According to DFT-PBEsol, Hf2Si2TeSe in P4mm has a density of 8.879 g/cm³, a mean distance to the nearest neighbour of 2.694 Å, a lattice constant a of 3.588 Å, a lattice constant c of 9.001 Å and a mean distance from the Hf site to its 8 nearest neighbours of 2.783 Å.

According to DFT (r2SCAN), PbSi4GeC4 in Cm has a density of 5.433 g/cm³, a mean distance to the nearest neighbour of 1.966 Å, a lattice constant a of 17.54 Å, a lattice constant b of 3.281 Å, a lattice constant c of 4.847 Å and a β of the conventional cell of 105.2 °.

According to DFT (r2SCAN), RhLaTe in F-43m has a density of 8.015 g/cm³, a mean distance to the nearest neighbour of 2.918 Å, a lattice constant a of 6.740 Å and a mean distance from the La site to its 4 nearest neighbours of 2.918 Å.

According to hybrid DFT (HSE06), Mg2Zn3S3Se2 in Cm has a density of 3.717 g/cm³, a mean distance to the nearest neighbour of 2.399 Å, a lattice constant a of 13.27 Å, a lattice constant b of 3.966 Å, a lattice constant c of 9.776 Å and a β of the conventional cell of 119.9 °.

At the hybrid DFT (HSE06) level, GeO2 in I4/m shows a density of 5.117 g/cm³, a mean distance to the nearest neighbour of 1.873 Å, a lattice constant a of 9.749 Å, a lattice constant c of 2.858 Å and a mean distance from the Ge site to its 6 nearest neighbours of 1.893 Å. When GeO2 (phase not stated) is measured, the density is 4.228 g/cm³ (given as specific gravity).

According to r2SCAN+rVV10, HfSSe in P2_1/m has a density of 6.686 g/cm³, a mean distance to the nearest neighbour of 2.578 Å, a lattice constant a of 6.099 Å, a lattice constant b of 3.691 Å, a lattice constant c of 6.388 Å and a β of the conventional cell of 90.73 °.

At the hybrid DFT (HSE06) level, Ga2MgAs2O7 in R32 shows a density of 4.273 g/cm³, a mean distance to the nearest neighbour of 1.821 Å, a lattice constant a of 5.044 Å, a lattice constant c of 22.52 Å and a mean distance from the Mg site to its 6 nearest neighbours of 2.213 Å.

According to DFT (r2SCAN), AuZr2Y in P4mm has a density of 8.220 g/cm³, a mean distance to the nearest neighbour of 3.029 Å, a lattice constant a of 3.346 Å, a lattice constant c of 8.449 Å and a mean distance from the Au site to its 4 nearest neighbours of 2.923 Å.

According to DFT-PBEsol, CaMgFe4O6 in C2/m has a density of 5.269 g/cm³, a mean distance to the nearest neighbour of 2.075 Å, a lattice constant a of 5.275 Å, a lattice constant b of 9.214 Å, a lattice constant c of 5.265 Å and a β of the conventional cell of 109.0 °.

At the DFT-PBEsol level, WTaTi2C4 in P2/m shows a density of 10.33 g/cm³, a mean distance to the nearest neighbour of 2.161 Å, a lattice constant a of 5.314 Å, a lattice constant b of 3.065 Å, a lattice constant c of 5.321 Å and a β of the conventional cell of 109.4 °.

According to DFT (r2SCAN), YbAg2Si2 in Fmmm has a density of 7.981 g/cm³, a mean distance to the nearest neighbour of 2.574 Å and a mean distance from Ag to its 4 nearest neighbours of 2.586 Å.

According to DFT-PBEsol, GaPtRhHf in I-4m2 has a density of 14.67 g/cm³, a mean distance to the nearest neighbour of 2.767 Å, a lattice constant a of 4.048 Å, a lattice constant c of 7.550 Å and a mean distance from the Ga site to its 12 nearest neighbours of 2.799 Å.

At the DFT (r2SCAN) level, TiZrCGe in P-6m2 shows a density of 6.223 g/cm³, a mean distance to the nearest neighbour of 2.354 Å, a lattice constant a of 3.214 Å, a lattice constant c of 13.34 Å and a mean distance from the Ti site to its 3 nearest neighbours of 2.154 Å.

According to DFT (r2SCAN), TiZrN2 in C2/m has a density of 6.432 g/cm³, a mean distance to the nearest neighbour of 2.186 Å and a mean distance from Zr to its 6 nearest neighbours of 2.259 Å.

At the DFT (r2SCAN) level, Al4Rh3Cu in Pmmm shows a density of 7.561 g/cm³, a mean distance to the nearest neighbour of 2.574 Å, a lattice constant a of 2.952 Å, a lattice constant b of 4.217 Å, a lattice constant c of 8.473 Å and a mean distance from the Cu site to its 8 nearest neighbours of 2.575 Å.

According to DFT (r2SCAN), BaAsSi in P-6m2 has a density of 4.785 g/cm³, a mean distance to the nearest neighbour of 2.894 Å, a lattice constant a of 4.458 Å, a lattice constant c of 4.847 Å and a mean distance from the As site to its 3 nearest neighbours of 2.574 Å.